DFT results

[r²SCAN] WMoO6 (P21), -2% biaxial strain in the (001) plane (remark: doubtful): hole conductivity effective mass (directional harmonic mean) = 1.622 m_0